HSE06 predicts that Ag2 As1 Li1 Se2 Te2 (C2) has a hole mass (harmonic mean over directions) of 0.338 m_e and an energy of mixing from Ag2LiAsSe4 and Ag2LiAsTe4 in the I-4 structure of 8.409 meV/atom.

PET-OMat-S (machine-learned potential) predicts that intermetallic V2CrCo6Al3 (Immm) has a transverse speed of sound in a polycrystal of 3.977 km/s and an elastic Debye temperature of 578.2 K.

HSE06 predicts that HgMg5S3Se3 (P3m1) has a density of 3.622 g/cm³, a mean distance to the nearest neighbour of 2.511 Å, a lattice constant a of 4.139 Å, a lattice constant c of 20.24 Å and a mean distance from the Mg site to its 4 nearest neighbours of 2.530 Å.

GGA-PBEsol predicts that TaCo2As2 (tantalum cobalt arsenide) (P-3m1) (remark: without LO-TO splitting) has a highest zone-center phonon of 324 cm-1.

CAM-B3LYP predicts that Ba1 Ni1 O8 Si2 Sr2 (P-3m1) has a shear modulus (Hill average) of 63.73 GPa, a Young's modulus (Hill average) of 161.3 GPa, an elastic constant C11 of 194.5 GPa, an elastic constant C12 of 78.83 GPa, an elastic constant C13 of 56.60 GPa and an elastic constant C33 of 264.3 GPa.

PET-OMat-S (machine-learned potential) gives Fe6Al3VSi2 (iron aluminum vanadium silicide) (Cmmm) ([001] axis strained uniaxially by +1.6%) a lowest optical phonon at the zone centre (negative if imaginary) of 184.2 cm⁻¹.

WC predicts that AlBP2 (P3m1) (+1% uniaxial strain along [1-100]) has a computed band gap of 0.39 eV.

TM gives Ti2GaN (titanium gallium nitride) (R3m) a volume of 12.8 Å³/atom.

HSEsol predicts that intermetallic TiRu7 (Fm-3m) has a computed band gap of 0.00 eV.

DD-r2SCANH gives Li2HfCl6 (lithium hafnium chloride) (R-3) ([11-20] axis strained uniaxially by -3%) a computed smallest direct gap of 7.465 eV.

GGA-PBEsol gives TlGaF6 (thallium gallium fluoride) (R-3) (remark: without LO-TO splitting) a highest zone-center phonon of 574 cm-1.

r²SCAN gives ordered Sc0.5In0.5N (Pmn2_1) a lattice constant a of 3.509 Å, a lattice constant b of 6.953 Å, a lattice constant c of 4.942 Å, a density of 5.174 g/cm³ and a mean distance to the nearest neighbour of 2.117 Å.

GGA-PBEsol gives ilmenite LiNbO3 a formation energy of -2.65 eV/atom. Measurements on LiNbO3 (hexagonal, R3c) find a formation enthalpy of -1365.2 kJ/mol (298 K).

PET-MAD-S 1.6+D3(BJ) (machine-learned potential) predicts that elpasolite Cs2NaLuBr6 (Fm-3m) has a bulk modulus of 19 GPa.

LDA predicts that Pb4GeSn3 (P2) has a density of states within about 0.2 eV of the Fermi level of 0.187 states/eV per atom, a shear modulus (Hill average) of 19.94 GPa, a Young's modulus (Hill average) of 51.47 GPa, a Poisson's ratio (Hill average) of 0.290, a longitudinal speed of sound in a polycrystal of 2.946 km/s and a transverse speed of sound in a polycrystal of 1.601 km/s.

HSE06 predicts that GaGePb (R-3m) has a volume of 28.1 Å³/atom.